low-density non-crystalline InGaZnO₄ (mass density 5.53 g/cm³), O atom (bonded to 1 In, 1 Ga and 2 Zn; 2.92 Å from the defect) at interstitial H (charge -1; as H on metal; nearest metals Zn at 1.6 Å, Zn at 2.0 Å, Zn at 2.6 Å, Ga at 3.1 Å and Ga at 3.2 Å) by r2SCAN meta-GGA (remark: not checked against measurements; a learned potential made the glass; usually not the lowest form at this charge; without the cell's charged background, about 0.2 eV higher per unit of positive charge; with the core hole its sign may differ) -> initial-state O 1s binding energy relative to the average for oxygen in the defect-free film 0.02 eV, O 1s BE shift (initial state only, same atom, defective minus pristine) -0.17 eV